Simulation summary

gaseous PFCl, name: chlorofluorophosphorus by ωB97M-V//ωB97X-D3(BJ) -> change in the cation's energy on relaxing from the neutral's geometry -0.24 eV, change in the anion's energy on relaxing from the neutral's geometry -0.25 eV
gaseous HfCl(NMe2)2, name: chlorobis(dimethylamido)hafnium by ωB97M-V//ωB97X-D3(BJ) -> change in the cation's energy on relaxing from the neutral's geometry -0.21 eV, change in the anion's energy on relaxing from the neutral's geometry -0.08 eV
gaseous MoCl3(NCMe), name: (acetonitrile)trichloromolybdenum by ωB97M-V//ωB97X-D3(BJ) -> change in the cation's energy on relaxing from the neutral's geometry -0.93 eV, change in the anion's energy on relaxing from the neutral's geometry -0.96 eV
gaseous Zn(MeCp)2, name: bis(methylcyclopentadienyl)zinc by ωB97M-V//ωB97X-D3(BJ) -> change in the cation's energy on relaxing from the neutral's geometry -0.32 eV
gaseous TiCl4(PH3), name: tetrachloro(phosphine)titanium by ωB97M-V//ωB97X-D3(BJ) (remark: DFT may falsely share the charge between the ion's pieces) -> change in the cation's energy on relaxing from the neutral's geometry (the cation is in loosely held pieces) -0.82 eV
gaseous CF3CO, name: trifluoroacetyl radical by ωB97M-V//ωB97X-D3(BJ) -> change in the cation's energy on relaxing from the neutral's geometry -1.49 eV, change in the anion's energy on relaxing from the neutral's geometry -0.56 eV
gaseous Hf(SiMe3)Cl3, name: trichloro(trimethylsilyl)hafnium by ωB97M-V//ωB97X-D3(BJ) -> change in the cation's energy on relaxing from the neutral's geometry -0.67 eV, change in the anion's energy on relaxing from the neutral's geometry -0.44 eV
gaseous SnCl4(NHMe2), name: tetrachloro(dimethylamine)tin by ωB97M-V//ωB97X-D3(BJ) -> change in the cation's energy on relaxing from the neutral's geometry (the cation is in loosely held pieces) -2.00 eV, change in the anion's energy on relaxing from the neutral's geometry -1.24 eV
gaseous 2-C4F6, name: hexafluoro-2-butyne by ωB97M-V//ωB97X-D3(BJ) -> change in the cation's energy on relaxing from the neutral's geometry -0.42 eV
gaseous Y(NH2)3, name: triamidoyttrium by ωB97M-V//ωB97X-D3(BJ) -> change in the cation's energy on relaxing from the neutral's geometry -0.67 eV
gaseous Si(iPr)3, name: triisopropylsilicon by ωB97M-V//ωB97X-D3(BJ) -> change in the cation's energy on relaxing from the neutral's geometry -1.02 eV, change in the anion's energy on relaxing from the neutral's geometry -0.54 eV
gaseous SbH2(tBu), name: (tert-butyl)dihydridoantimony by ωB97M-V//ωB97X-D3(BJ) -> change in the cation's energy on relaxing from the neutral's geometry -0.46 eV